Simulation summary

crystal, method, remark, result
Lu2Si2O7(110) on IrF3(11-20), r²SCAN+rVV10, -, work of separation 2.11 J/m²; shortest interatomic distance across the interface 2.03 Å; interface dipole Δ -1.66 eV
Pm-3m HoHg(100) on Pm-3m Ni3Si(100), r²SCAN+rVV10, -, work of separation 4.22 J/m²; shortest interatomic distance across the interface 2.40 Å; contact potential difference Φ(HoHg) − Φ(Ni3Si) -1.64 eV
anti-rutile-type Ti2N(101) with an AgMg(110) overlayer, r²SCAN+rVV10, -, work of separation 2.24 J/m²; work of adhesion Wad (at most 2γ_metal) 2.18 J/m²; contact angle 0 degrees; separation between the metal and substrate slabs 1.94 Å
rock salt-type TiN(001) with a Ru(0001) overlayer, r²SCAN+rVV10, -, work of separation 2.82 J/m²; work of adhesion Wad (at most 2γ_metal) 2.82 J/m²; contact angle 98 degrees; separation between the metal and substrate slabs 2.16 Å
TiRu(111) on Bi2Te2Se(0001), r²SCAN+rVV10, this method failed a lab check: work of separation, work of separation 2.48 J/m²
La2O2Te(101) on AlAs(110), r²SCAN+rVV10, -, work of separation 0.37 J/m²; shortest interatomic distance across the interface 3.15 Å; interface dipole Δ -1.08 eV
hexagonal MoTe2(0001) on Li2CeN2(0001), r²SCAN+rVV10, -, work of separation 0.45 J/m²; shortest interatomic distance across the interface 3.20 Å; interface dipole Δ 1.43 eV
TiC(100) on BaZrN2(001), r²SCAN+rVV10, this method failed a lab check: work of separation, work of separation 1.08 J/m²
Fm-3m Co(111) on R-3c Ga2O3(0001), r²SCAN+rVV10, this method failed a lab check: work of separation, work of separation 1.34 J/m²
Fd-3m ZrMo2(111) on P-3m1 HfS2(0001), r²SCAN+rVV10, this method failed a lab check: work of separation, work of separation 1.97 J/m²
V3B4(110) on Pt(110), r²SCAN+rVV10, -, work of separation 4.68 J/m²; shortest interatomic distance across the interface 1.99 Å; contact potential difference Φ(V3B4) − Φ(Pt) -0.61 eV
P6/mmm NbAu2(10-10) on Cmc21 Ag2GeS3(100), r²SCAN+rVV10, this method failed a lab check: work of separation, work of separation 2.63 J/m²
LaCuO2(01-12) on BaMg2P2(0001), r²SCAN+rVV10, -, work of separation 1.11 J/m²; shortest interatomic distance across the interface 1.96 Å; interface dipole Δ -0.57 eV
Gd3BiO3(20-1) on rhombohedral InSe(0001), r²SCAN+rVV10, -, work of separation 0.93 J/m²; shortest interatomic distance across the interface 2.68 Å; interface dipole Δ -0.69 eV
HfGeO4(001) on monoclinic HfZrO4(001) [ferroelectric hafnia (100)], r²SCAN+rVV10, -, work of separation 3.38 J/m²; shortest interatomic distance across the interface 2.11 Å; interface dipole Δ -0.33 eV
LaZn(110) on TaO2(110), r²SCAN+rVV10, -, work of separation 2.04 J/m²; shortest interatomic distance across the interface 2.40 Å; contact potential difference Φ(LaZn) − Φ(TaO2) -0.35 eV